Relaxed structures from a DFT study of the reaction O-H* + O-Zr(NEt2)3* → (O)2Zr(NEt2)2* + HNEt2 (later ligand exchange; following O-H* + Zr(NEt2)4 → O-Zr(NEt2)3* + HNEt2; the grafted Zr is bonded to one O of the surface) on amorphous SiO2 with 4.1 OH per nm²

They can include metastable forms, forms that only their symmetry keeps from distorting, and reference structures, such as a clean host or a free molecule. Many lattices were held, and may come from another functional. Learned potentials proposed many of the starting structures, and made any amorphous part.

A slab (12 C, 41 H, 3 N, 60 O, 29 Si and 1 Zr atoms), relaxed in r2SCAN+rVV10 with the first 34 atoms held:
146
Lattice="12.0481 0 0 -0.1842 12.0409 0 0 0 30" pbc="T T F"
H 6.495 8.504 6
H 1.397 2.37 6.221
H 5.891 4.253 6.189
H 11.44 11.547 6.236
O 0.269 11.591 6.618
O 0.771 2.226 6.933
O 8.161 3.645 7.092
H 10.633 4.226 7.212
Si 6.606 3.958 7.436
Si 6.571 8.685 7.449
Si 0.771 0.764 7.654
O 7.192 10.182 7.744
H 2.94 4.14 7.884
Si 9.444 3.98 8.027
O 5.941 2.668 8.148
O 7.549 7.546 8.092
O 5.076 8.57 8.086
O 2.237 0.405 8.21
O 6.488 5.182 8.481
O 9.145 0.083 8.704
O 11.695 0.874 8.784
O 9.067 5.368 8.81
O 3.884 10.753 8.875
O 9.703 2.679 8.951
Si 7.654 6.183 8.968
Si 7.948 10.878 9.001
Si 3.326 0.06 9.346
Si 10.2 1.178 9.301
Si 4.285 9.267 9.312
O 8.806 9.659 9.647
O 2.968 8.441 9.835
O 6.863 11.426 10.101
O 5.329 9.28 10.562
O 2.308 11.819 10.685
Si 3 4.287 9.328
O 2.971 5.883 9.463
O 4.473 1.167 9.664
Si 5.364 2.524 9.678
O 4.378 3.756 9.985
O 1.799 3.553 10.138
O 7.331 6.445 10.529
Si 2.841 7.019 10.574
O 10.321 1.077 10.905
O 6.503 2.651 10.854
Si 9.217 9.504 11.21
O 1.4 6.802 11.289
O 10.705 10.029 11.469
O 11.732 3.233 11.559
O 4.144 7.01 11.557
Si 1.303 3.284 11.661
O 9.027 7.994 11.717
Si 7.091 11.474 11.708
O 9.032 3.17 11.771
Si 10.437 2.343 11.917
Si 7.678 7.121 11.947
Si 4.957 8.39 11.905
Si 7.596 2.442 12.045
Si 2.026 0.274 12.148
O 7.892 0.863 12.076
O 8.209 10.393 12.102
O 1.976 1.907 12.227
O 0.341 11.799 12.373
O 6.411 8.001 12.485
O 1.695 4.56 12.609
Si 1.149 6.095 12.735
O 5.839 11.232 12.705
O 3.93 9.21 12.843
Si 11.461 10.561 12.792
O 8.014 6.074 13.116
O 11.671 6.087 13.311
O 0.254 9.284 13.3
O 2.763 11.59 13.274
O 10.673 1.813 13.418
O 7.226 2.775 13.606
O 1.92 7.12 13.746
O 10.432 11.179 13.906
Si 3.334 10.225 13.958
Si 1.116 8.409 14.366
Si 5.915 11.24 14.358
Si 10.319 0.649 14.474
H 7.401 4.325 14.719
Si 8.16 6.374 14.719
O 8.737 0.754 14.788
H 2.762 3.857 14.849
H 8.016 10.708 14.775
O 6.184 0.718 14.856
Si 7.429 1.75 14.924
Si 11.319 6.36 14.907
O 2.234 9.459 14.883
O 7.145 10.304 14.885
O 4.555 10.61 14.932
H 3.829 2.466 15.107
H 4.191 5.681 15.122
O 9.732 6.502 15.073
H 7.345 8.546 15.054
O 7.324 7.602 15.291
O 7.507 5.031 15.385
O 0.025 7.746 15.372
C 3.024 3.062 15.552
H 2.145 2.417 15.668
H 11.655 4.28 15.739
O 11.246 0.983 15.758
O 11.944 5.192 15.835
O 7.482 2.588 16.242
C 4.418 5.788 16.198
H 5.363 6.348 16.242
H 3.368 7.659 16.448
H 11.167 0.456 16.556
H 2.33 6.241 16.665
N 4.63 4.488 16.833
C 3.331 6.641 16.848
C 3.457 3.629 16.903
H 9.42 4.338 17.201
H 4.866 0.669 17.319
H 2.61 4.174 17.348
Zr 6.56 4.062 17.381
H 3.693 2.807 17.584
H 6.618 8.203 17.623
H 3.478 6.7 17.931
H 7.188 0.949 18.142
H 9.243 6.622 18.247
C 9.516 4.487 18.284
C 5.119 0.408 18.35
H 5.115 11.37 18.395
H 10.584 4.551 18.5
N 7.366 5.646 18.452
C 8.784 5.745 18.735
C 6.805 8.085 18.693
C 6.35 1.19 18.806
N 6.154 2.631 18.802
H 9.116 3.6 18.79
H 7.836 8.387 18.894
H 4.252 0.63 18.98
H 5.498 6.402 18.953
C 6.554 6.643 19.128
H 6.147 8.766 19.243
H 6.645 0.85 19.812
H 5.077 4.117 19.811
H 8.941 5.884 19.82
C 5.556 3.149 20.028
H 6.708 6.564 20.221
H 4.736 2.49 20.357
H 7.321 4.066 20.859
C 6.558 3.343 21.162
H 7.058 2.404 21.415
H 6.065 3.716 22.066

A slab (12 C, 41 H, 3 N, 60 O, 29 Si and 1 Zr atoms), relaxed in r2SCAN+rVV10 with the first 34 atoms held:
146
Lattice="12.0481 0 0 -0.1842 12.0409 0 0 0 30" pbc="T T F"
H 6.495 8.504 6
H 1.397 2.37 6.221
H 5.891 4.253 6.189
H 11.44 11.547 6.235
O 0.269 11.591 6.618
O 0.771 2.226 6.933
O 8.161 3.645 7.092
H 10.633 4.226 7.212
Si 6.606 3.958 7.436
Si 6.571 8.685 7.449
Si 0.771 0.764 7.654
O 7.192 10.182 7.744
H 2.94 4.14 7.884
Si 9.444 3.98 8.027
O 5.941 2.668 8.148
O 7.549 7.546 8.092
O 5.076 8.57 8.086
O 2.237 0.405 8.21
O 6.488 5.182 8.481
O 9.145 0.083 8.704
O 11.695 0.874 8.784
O 9.067 5.368 8.81
O 3.884 10.753 8.875
O 9.703 2.679 8.951
Si 7.654 6.183 8.968
Si 7.948 10.878 9.001
Si 3.326 0.06 9.346
Si 10.2 1.178 9.301
Si 4.285 9.267 9.312
O 8.806 9.659 9.647
O 2.968 8.441 9.835
O 6.863 11.426 10.101
O 5.329 9.28 10.562
O 2.308 11.819 10.685
Si 3 4.289 9.329
O 2.969 5.884 9.465
O 4.473 1.168 9.665
Si 5.364 2.524 9.678
O 4.378 3.758 9.985
O 1.8 3.556 10.143
O 7.329 6.446 10.527
Si 2.841 7.02 10.577
O 10.324 1.076 10.905
O 6.504 2.653 10.852
Si 9.219 9.504 11.209
O 1.403 6.8 11.299
O 10.709 10.026 11.468
O 11.734 3.232 11.563
O 4.146 7.011 11.559
Si 1.306 3.285 11.666
O 9.03 7.993 11.713
Si 7.093 11.474 11.708
O 9.037 3.17 11.773
Si 10.441 2.341 11.919
Si 7.682 7.12 11.943
Si 4.96 8.39 11.906
Si 7.599 2.442 12.041
Si 2.028 0.274 12.149
O 7.895 0.864 12.071
O 8.213 10.394 12.102
O 1.979 1.907 12.23
O 0.344 11.796 12.373
O 6.415 8 12.482
O 1.698 4.557 12.62
Si 1.154 6.093 12.746
O 5.844 11.236 12.709
O 3.937 9.211 12.847
Si 11.468 10.555 12.791
O 8.024 6.066 13.104
O 11.678 6.089 13.326
O 0.265 9.28 13.296
O 2.766 11.591 13.273
O 10.679 1.807 13.418
O 7.226 2.774 13.603
O 1.929 7.118 13.755
O 10.44 11.17 13.907
Si 3.34 10.227 13.96
Si 1.125 8.41 14.369
Si 5.918 11.243 14.362
Si 10.324 0.64 14.471
H 7.376 4.327 14.683
Si 8.162 6.367 14.707
O 8.74 0.742 14.773
H 8.017 10.702 14.779
O 6.19 0.723 14.859
Si 7.441 1.748 14.917
Si 11.315 6.375 14.917
O 2.24 9.463 14.886
O 7.143 10.302 14.89
O 4.557 10.618 14.935
H 2.75 3.973 15.015
H 7.322 8.531 15.027
H 3.891 2.619 15.08
H 4.311 5.66 15.146
O 9.728 6.543 15.067
O 7.289 7.584 15.251
O 7.537 5.009 15.363
O 0.034 7.755 15.379
C 3.108 3.147 15.635
O 11.24 0.974 15.763
H 2.269 2.458 15.783
H 11.6 4.304 15.786
O 11.917 5.208 15.86
O 7.523 2.582 16.236
C 4.54 5.799 16.218
H 5.463 6.39 16.242
H 3.415 7.629 16.426
H 11.175 0.429 16.549
H 2.44 6.179 16.701
N 4.796 4.518 16.873
C 3.426 6.624 16.858
C 3.638 3.64 16.98
H 9.588 3.974 17.207
H 5.102 0.657 17.31
Zr 6.716 4.069 17.428
H 7.941 8.273 17.43
H 2.822 4.144 17.522
H 3.932 2.78 17.591
H 3.586 6.722 17.937
H 7.446 1.083 18.044
H 9.758 6.277 18.2
H 5.569 11.326 18.219
C 5.452 0.335 18.295
C 9.666 4.136 18.29
N 7.733 5.655 18.324
H 6.084 6.91 18.509
C 7.829 8.169 18.511
H 10.721 4.037 18.555
C 9.132 5.507 18.681
C 6.623 1.202 18.755
H 9.114 3.334 18.798
N 6.308 2.624 18.883
C 7.122 6.861 18.863
H 7.244 9.016 18.882
H 4.61 0.388 18.99
H 8.817 8.225 18.973
H 4.838 4.853 19.619
H 6.991 0.825 19.725
H 9.262 5.645 19.771
H 7.063 6.794 19.965
H 4.58 2.384 20.074
C 5.57 2.87 20.116
C 5.371 4.342 20.429
H 6.331 4.841 20.577
H 6.099 2.394 20.961
H 4.778 4.46 21.34

A slab (12 C, 41 H, 3 N, 60 O, 29 Si and 1 Zr atoms), relaxed in r2SCAN+rVV10 with the first 34 atoms held:
146
Lattice="12.0481 0 0 -0.1842 12.0409 0 0 0 30" pbc="T T F"
H 6.495 8.504 6
H 1.397 2.37 6.221
H 5.891 4.253 6.189
H 11.44 11.547 6.236
O 0.269 11.591 6.618
O 0.771 2.226 6.933
O 8.161 3.645 7.092
H 10.633 4.226 7.212
Si 6.606 3.958 7.436
Si 6.571 8.685 7.449
Si 0.771 0.764 7.654
O 7.192 10.182 7.744
H 2.94 4.14 7.884
Si 9.444 3.98 8.027
O 5.941 2.668 8.148
O 7.549 7.546 8.092
O 5.076 8.57 8.086
O 2.237 0.405 8.21
O 6.488 5.182 8.481
O 9.145 0.083 8.704
O 11.695 0.874 8.784
O 9.067 5.368 8.81
O 3.884 10.753 8.875
O 9.703 2.679 8.951
Si 7.654 6.183 8.968
Si 7.948 10.878 9.001
Si 3.326 0.06 9.346
Si 10.2 1.178 9.301
Si 4.285 9.267 9.312
O 8.806 9.659 9.647
O 2.968 8.441 9.835
O 6.863 11.426 10.101
O 5.329 9.28 10.562
O 2.308 11.819 10.685
Si 3 4.287 9.328
O 2.971 5.882 9.462
O 4.473 1.167 9.664
Si 5.364 2.524 9.678
O 4.377 3.756 9.986
O 1.798 3.552 10.136
O 7.331 6.445 10.529
Si 2.842 7.018 10.573
O 10.319 1.076 10.906
O 6.501 2.651 10.856
Si 9.216 9.504 11.21
O 1.398 6.804 11.286
O 10.703 10.03 11.471
O 11.73 3.232 11.558
O 4.144 7.009 11.557
Si 1.302 3.284 11.659
O 9.026 7.993 11.718
Si 7.09 11.473 11.708
O 9.031 3.17 11.769
Si 10.436 2.343 11.916
Si 7.677 7.12 11.948
Si 4.956 8.389 11.905
Si 7.595 2.443 12.047
Si 2.024 0.274 12.148
O 7.886 0.863 12.083
O 8.209 10.393 12.102
O 1.975 1.908 12.227
O 0.339 11.8 12.373
O 6.409 7.999 12.486
O 1.694 4.562 12.606
Si 1.147 6.096 12.731
O 5.837 11.223 12.701
O 3.928 9.209 12.842
Si 11.457 10.565 12.795
O 8.014 6.072 13.117
O 11.67 6.09 13.307
O 0.249 9.288 13.306
O 2.761 11.59 13.274
O 10.67 1.816 13.418
O 7.228 2.783 13.608
O 1.919 7.122 13.743
O 10.428 11.186 13.908
Si 3.334 10.224 13.957
Si 1.115 8.41 14.366
Si 5.913 11.239 14.353
Si 10.315 0.656 14.477
H 7.392 4.327 14.727
Si 8.161 6.372 14.719
O 6.18 0.721 14.837
O 8.736 0.766 14.799
H 2.792 3.933 14.823
H 8.015 10.721 14.79
Si 7.421 1.756 14.926
Si 11.321 6.359 14.904
O 2.234 9.459 14.883
O 7.145 10.31 14.887
O 4.554 10.611 14.93
H 3.852 2.53 15.041
H 7.355 8.548 15.049
H 4.25 5.7 15.137
O 9.734 6.499 15.073
O 7.33 7.604 15.287
O 7.51 5.032 15.392
O 0.027 7.743 15.373
C 3.046 3.114 15.5
H 2.164 2.469 15.585
H 11.661 4.28 15.737
O 11.246 0.99 15.759
O 11.953 5.192 15.828
O 7.451 2.586 16.25
C 4.452 5.794 16.219
H 5.397 6.349 16.29
H 3.396 7.663 16.464
H 11.159 0.472 16.562
H 2.356 6.242 16.649
N 4.645 4.486 16.845
C 3.469 3.629 16.873
C 3.353 6.642 16.855
H 5.019 0.82 17.179
H 9.43 4.346 17.178
H 2.62 4.157 17.335
Zr 6.57 4.071 17.41
H 3.698 2.781 17.524
H 6.553 8.228 17.576
H 3.479 6.69 17.941
H 9.241 6.682 18.107
C 5.195 0.473 18.201
H 7.272 0.978 18.228
C 9.55 4.556 18.248
H 5.209 11.437 18.158
H 10.622 4.648 18.433
N 7.387 5.69 18.415
C 6.783 8.124 18.638
C 8.809 5.825 18.652
H 4.276 0.629 18.771
C 6.378 1.215 18.82
H 9.177 3.692 18.812
H 7.817 8.444 18.794
N 6.226 2.665 18.884
H 5.517 6.417 18.962
C 6.574 6.684 19.099
H 6.136 8.801 19.206
H 8.993 6.021 19.723
H 6.564 0.826 19.833
H 3.715 3.125 19.961
C 5.868 3.163 20.206
H 5.946 4.258 20.197
H 6.764 6.627 20.187
C 4.466 2.78 20.678
H 4.363 1.698 20.789
H 6.604 2.815 20.952
H 4.253 3.236 21.65

A slab (12 C, 41 H, 3 N, 60 O, 29 Si and 1 Zr atoms), relaxed in r2SCAN+rVV10 with the first 34 atoms held:
146
Lattice="12.0481 0 0 -0.1842 12.0409 0 0 0 30" pbc="T T F"
H 6.495 8.504 6
H 1.397 2.37 6.221
H 5.891 4.253 6.189
H 11.44 11.547 6.236
O 0.269 11.59 6.618
O 0.771 2.226 6.933
O 8.161 3.645 7.092
H 10.634 4.226 7.212
Si 6.606 3.958 7.436
Si 6.571 8.685 7.449
Si 0.771 0.764 7.654
O 7.192 10.182 7.744
H 2.94 4.14 7.884
Si 9.444 3.98 8.027
O 5.941 2.668 8.148
O 7.549 7.546 8.092
O 5.076 8.57 8.086
O 2.237 0.405 8.21
O 6.488 5.182 8.481
O 9.145 0.083 8.704
O 11.695 0.874 8.784
O 9.067 5.368 8.81
O 3.884 10.753 8.875
O 9.703 2.679 8.951
Si 7.654 6.183 8.968
Si 7.948 10.878 9
Si 3.326 0.06 9.346
Si 10.2 1.178 9.301
Si 4.285 9.267 9.312
O 8.806 9.659 9.647
O 2.968 8.441 9.835
O 6.863 11.426 10.101
O 5.329 9.28 10.562
O 2.308 11.819 10.685
Si 3.013 4.297 9.325
O 3.004 5.892 9.465
O 4.471 1.164 9.662
Si 5.363 2.518 9.669
O 4.378 3.747 9.992
O 1.794 3.585 10.126
O 7.32 6.42 10.536
Si 2.844 7.023 10.576
O 6.527 2.63 10.807
O 10.356 1.104 10.904
Si 9.195 9.478 11.218
O 1.397 6.796 11.281
O 11.729 3.292 11.55
O 10.677 10.01 11.505
Si 1.298 3.315 11.645
O 4.127 7.031 11.584
O 9.003 7.962 11.713
Si 7.107 11.495 11.706
O 9.041 3.189 11.778
Si 10.453 2.373 11.917
Si 4.961 8.401 11.912
O 7.97 0.867 12.025
Si 7.608 2.438 12.006
Si 7.659 7.083 11.965
Si 2.007 0.284 12.136
O 8.17 10.358 12.107
O 1.955 1.92 12.19
O 0.33 11.797 12.38
O 6.405 7.989 12.497
O 1.725 4.576 12.612
Si 1.184 6.118 12.747
O 5.865 11.34 12.734
Si 11.42 10.586 12.821
O 3.974 9.266 12.85
O 7.956 6.044 13.161
O 2.761 11.634 13.272
O 10.732 1.848 13.411
O 11.739 6.097 13.384
O 0.235 9.324 13.354
O 7.114 2.761 13.514
O 1.974 7.178 13.712
O 10.362 11.237 13.885
Si 3.369 10.283 13.956
H 3.576 3.119 14.188
Si 1.17 8.457 14.361
Si 5.953 11.288 14.386
Si 10.313 0.713 14.489
H 1.269 2.253 14.583
H 8.019 10.437 14.554
Si 8.298 6.432 14.715
O 9.752 7.162 14.743
O 8.742 0.951 14.789
Si 7.384 1.86 14.868
Si 11.239 6.55 14.895
O 2.285 9.501 14.884
O 7.123 10.263 14.87
O 4.566 10.693 14.943
O 6.224 0.738 14.969
H 1.482 3.915 15.075
H 3.596 1.699 15.232
C 3.28 2.742 15.17
H 7.048 8.271 15.15
C 1.773 2.878 15.339
O 7.163 7.34 15.398
O 0.163 7.767 15.427
O 8.458 5.061 15.588
O 11.19 0.837 15.823
H 3.834 5.725 15.801
H 3.827 3.307 15.928
H 9.383 4.933 15.879
O 11.257 5.31 15.917
H 7.618 3.707 16.034
H 11.752 1.606 16.068
O 7.309 2.785 16.171
H 1.672 0.526 16.457
N 1.236 2.573 16.674
H 5.275 5.769 16.834
C 4.211 6.017 16.786
H 4.132 7.105 16.865
C 1.739 1.314 17.225
Zr 0.422 4.361 17.327
H 1.965 7.588 17.39
H 2.806 1.416 17.466
H 10.134 3.242 17.562
H 3.618 4.228 17.836
N 2 5.517 17.837
C 3.44 5.307 17.894
H 0.453 6.919 17.939
C 1.543 6.88 18.116
H 11.97 0.701 18.228
H 9.107 5.399 18.398
C 0.974 0.878 18.459
C 10.117 3.493 18.643
H 8.016 4.008 18.555
C 8.954 4.443 18.908
H 3.83 5.623 18.873
H 1.214 11.991 18.851
N 11.427 4.011 19.035
H 9.934 2.526 19.14
H 1.029 1.639 19.24
C 1.814 7.381 19.531
H 1.422 8.395 19.643
H 2.884 7.417 19.746
H 8.856 4.644 19.978
H 1.335 6.743 20.276
H 1.662 4.546 20.352
C 11.569 4.232 20.468
H 11.252 5.251 20.738
H 1.2 2.934 20.91
H 10.887 3.553 21.002
C 0.941 3.994 20.96
H 1.047 4.321 21.998

A slab (12 C, 41 H, 3 N, 60 O, 29 Si and 1 Zr atoms), relaxed in r2SCAN+rVV10 with the first 34 atoms held:
146
Lattice="12.0481 0 0 -0.1842 12.0409 0 0 0 30" pbc="T T F"
H 6.495 8.504 6
H 1.397 2.37 6.221
H 5.891 4.253 6.189
H 11.44 11.547 6.236
O 0.269 11.59 6.618
O 0.771 2.226 6.933
O 8.161 3.645 7.092
H 10.634 4.226 7.212
Si 6.606 3.958 7.436
Si 6.571 8.685 7.449
Si 0.771 0.764 7.654
O 7.192 10.182 7.744
H 2.94 4.14 7.884
Si 9.444 3.98 8.027
O 5.941 2.668 8.148
O 7.549 7.546 8.092
O 5.076 8.57 8.086
O 2.237 0.405 8.21
O 6.488 5.182 8.481
O 9.145 0.083 8.704
O 11.695 0.874 8.784
O 9.067 5.368 8.81
O 3.884 10.753 8.875
O 9.703 2.679 8.951
Si 7.654 6.183 8.968
Si 7.948 10.878 9
Si 3.326 0.06 9.346
Si 10.2 1.178 9.301
Si 4.285 9.267 9.312
O 8.806 9.659 9.647
O 2.968 8.441 9.835
O 6.863 11.426 10.101
O 5.329 9.28 10.562
O 2.308 11.819 10.685
Si 3.013 4.294 9.325
O 3.012 5.89 9.459
O 4.473 1.162 9.662
Si 5.364 2.515 9.67
O 4.375 3.742 9.995
O 1.789 3.591 10.127
O 7.318 6.421 10.536
Si 2.85 7.02 10.569
O 6.529 2.626 10.807
O 10.351 1.095 10.905
Si 9.196 9.475 11.216
O 1.401 6.801 11.267
O 10.681 10.003 11.501
Si 1.291 3.313 11.644
O 11.723 3.277 11.557
O 4.132 7.026 11.579
O 9.002 7.96 11.714
Si 7.105 11.488 11.706
O 9.041 3.176 11.791
Si 10.451 2.355 11.93
Si 4.96 8.399 11.909
O 7.961 0.86 12.038
Si 7.605 2.432 12.01
Si 7.656 7.084 11.964
Si 2.005 0.281 12.137
O 8.17 10.354 12.105
O 1.952 1.918 12.188
O 0.331 11.788 12.389
O 6.403 7.992 12.498
O 1.703 4.58 12.611
Si 1.173 6.126 12.729
O 5.861 11.322 12.73
O 3.963 9.257 12.845
Si 11.41 10.582 12.824
O 7.946 6.046 13.163
O 11.712 6.141 13.328
O 2.764 11.632 13.272
O 10.733 1.832 13.425
O 0.213 9.319 13.374
O 7.103 2.759 13.515
O 1.963 7.171 13.709
O 10.336 11.23 13.871
Si 3.364 10.275 13.952
H 3.508 3.014 14.141
Si 1.161 8.449 14.366
Si 5.949 11.275 14.382
Si 10.31 0.7 14.51
H 8.019 10.433 14.543
H 1.106 3.136 14.599
Si 8.27 6.438 14.72
O 8.74 0.966 14.81
H 1.667 1.494 14.829
Si 11.223 6.554 14.85
O 9.73 7.16 14.755
Si 7.368 1.858 14.869
O 2.279 9.493 14.88
O 7.126 10.259 14.869
O 4.565 10.673 14.94
O 6.216 0.727 14.961
C 1.731 2.51 15.247
C 3.179 2.98 15.182
H 7.04 8.288 15.151
O 7.14 7.354 15.397
O 0.16 7.737 15.429
H 3.294 3.984 15.604
O 8.399 5.069 15.602
H 3.854 2.307 15.716
O 11.174 0.782 15.849
H 9.329 4.859 15.801
O 11.252 5.258 15.801
H 7.544 3.708 16.046
H 11.857 1.471 16.112
O 7.252 2.78 16.17
H 2.746 0.206 16.42
N 1.12 2.524 16.582
H 1.979 5.646 16.656
H 3.015 7.763 17.229
H 1.005 11.858 17.17
C 2.135 0.344 17.317
Zr -0.047 4.103 17.304
H 9.059 1.24 17.506
C 1.912 1.825 17.606
H 2.882 2.324 17.741
C 2.215 5.817 17.725
H 9.707 5.974 17.83
H 1.344 7.8 17.823
H 3.201 5.352 17.875
C 2.318 7.322 17.947
H 2.487 11.918 18.147
H 11.341 1.469 18.499
N 10.512 3.387 18.492
N 1.188 5.15 18.525
C 9.221 1.23 18.584
H 1.389 1.928 18.568
H 8.466 3.907 18.584
H 9.315 0.19 18.91
C 10.487 1.995 18.943
C 9.651 5.68 18.884
H 2.692 7.547 18.949
C 9.424 4.185 19.047
H 8.338 1.655 19.067
H 8.817 6.238 19.316
H 10.57 6.002 19.381
H 10.635 1.972 20.037
C 1.297 5.306 19.964
H 9.329 3.949 20.121
H 3.467 5.337 20.189
H 1.182 6.365 20.248
H 2.747 3.723 20.262
H 0.454 4.772 20.414
C 2.602 4.77 20.543
H 2.587 4.836 21.634

A slab (12 C, 41 H, 3 N, 60 O, 29 Si and 1 Zr atoms), relaxed in r2SCAN+rVV10 with the first 34 atoms held:
146
Lattice="12.0481 0 0 -0.1842 12.0409 0 0 0 30" pbc="T T F"
H 6.495 8.504 6
H 1.397 2.37 6.221
H 5.891 4.253 6.189
H 11.44 11.547 6.236
O 0.269 11.59 6.618
O 0.771 2.226 6.933
O 8.161 3.645 7.092
H 10.634 4.226 7.212
Si 6.606 3.958 7.436
Si 6.571 8.685 7.449
Si 0.771 0.764 7.654
O 7.192 10.182 7.744
H 2.94 4.14 7.884
Si 9.444 3.98 8.027
O 5.941 2.668 8.148
O 7.549 7.546 8.092
O 5.076 8.57 8.086
O 2.237 0.405 8.21
O 6.488 5.182 8.481
O 9.145 0.083 8.704
O 11.695 0.874 8.784
O 9.067 5.368 8.81
O 3.884 10.753 8.875
O 9.703 2.679 8.951
Si 7.654 6.183 8.968
Si 7.948 10.878 9
Si 3.326 0.06 9.346
Si 10.2 1.178 9.301
Si 4.285 9.267 9.312
O 8.806 9.659 9.647
O 2.968 8.441 9.835
O 6.863 11.426 10.101
O 5.329 9.28 10.562
O 2.308 11.819 10.685
Si 3.024 4.298 9.316
O 3.037 5.896 9.42
O 4.466 1.164 9.657
Si 5.358 2.515 9.664
O 4.384 3.751 9.991
O 1.809 3.586 10.118
O 7.323 6.424 10.534
Si 2.852 7.007 10.544
O 6.509 2.612 10.805
O 10.33 1.104 10.902
O 1.391 6.743 11.206
Si 9.173 9.504 11.243
O 11.715 3.297 11.468
Si 1.282 3.302 11.623
O 4.129 7.01 11.56
O 8.998 3.207 11.72
O 9.003 7.977 11.713
O 10.604 10.087 11.666
Si 7.072 11.501 11.709
Si 10.421 2.412 11.866
Si 4.959 8.38 11.901
Si 7.585 2.444 12.006
Si 7.667 7.087 11.96
Si 1.991 0.262 12.138
O 7.932 0.867 12.067
O 8.109 10.349 12.118
O 1.928 1.904 12.187
O 0.326 11.776 12.422
O 6.399 7.972 12.497
O 1.702 4.553 12.607
Si 1.157 6.1 12.682
O 5.81 11.327 12.711
O 3.963 9.222 12.85
Si 11.356 10.666 12.985
O 7.978 6.042 13.144
O 11.704 6.07 13.292
O 2.746 11.582 13.262
O 10.678 1.954 13.365
O 7.081 2.803 13.503
O 1.917 7.205 13.617
O 0.069 9.356 13.579
Si 3.342 10.226 13.952
O 10.433 11.444 14.097
H 3.752 3.298 14.284
Si 1.101 8.401 14.399
Si 5.915 11.279 14.361
Si 10.336 0.976 14.609
H 1.501 2.336 14.609
H 8.012 10.545 14.632
Si 8.288 6.369 14.715
O 9.785 6.986 14.836
O 6.185 0.738 14.914
O 8.728 1.112 14.871
Si 7.304 1.908 14.871
Si 11.267 6.346 14.861
O 2.255 9.439 14.88
O 7.109 10.295 14.868
O 4.541 10.661 14.933
H 2.773 1.207 15.035
H 7.084 8.248 15.127
C 2.3 2.147 15.334
C 3.332 3.254 15.293
O 7.19 7.322 15.394
H 2.906 4.235 15.509
O 8.314 4.964 15.547
O 0.206 7.534 15.452
H 9.222 4.684 15.746
O 11.301 4.957 15.685
O 11.197 1.508 15.831
H 4.162 3.075 15.982
H 7.357 3.712 16.102
O 7.026 2.794 16.178
H 1.061 1.117 16.524
N 1.627 1.958 16.65
H 1.687 5.342 16.716
H 4.247 0.784 16.773
Zr 11.752 3.362 16.901
H 2.805 11.692 17.29
H 8.948 0.724 17.353
C 3.519 0.571 17.559
H 9.457 5.677 17.66
C 2.553 1.723 17.779
C 1.777 5.327 17.813
H 2.298 7.422 17.755
H 3.088 2.654 17.979
H 2.808 4.988 18.015
H 0.597 7.116 18.136
N 10.239 3.042 18.2
H 11.2 1.183 18.311
N 0.78 4.4 18.336
C 1.618 6.764 18.302
C 9.093 0.817 18.43
H 4.078 0.377 18.478
H 8.245 3.624 18.521
H 1.925 1.533 18.656
C 10.309 1.684 18.729
C 9.493 5.369 18.706
H 8.188 1.256 18.855
C 9.255 3.877 18.874
H 9.038 11.86 18.858
H 10.462 5.664 19.112
H 8.71 5.925 19.229
H 1.85 6.858 19.366
H 10.478 1.732 19.819
C 0.685 4.389 19.788
H 9.274 3.635 19.951
H 11.955 3.67 20.063
H 0.332 5.369 20.151
H 2.335 3.052 20.286
H 2.773 4.763 20.31
C 1.973 4.052 20.535
H 1.797 4.088 21.614
